First-principles data

Y2NAs in P3m1 by PBE0 -> theoretical VBM–CBM gap 2.5 eV
ordered In0.25Ga0.75Te in No. 156 by HSE06+D3(BJ) -> theoretical VBM–CBM gap 0.8 eV